Computed values

Calculations on an O atom (bonded to 1 In, 1 Ga and 2 Zn at 1.89 to 2.23 Å) in a-InGaZnO₄ (cooling rate 3 K/ps) (pristine, quenched model 1) with r2SCAN (remark: such values missed their lab check; a learned potential made the glass) yield a quadrupole coupling C_Q of ¹⁷O of -2.01 MHz and a field-gradient asymmetry η of 0.44.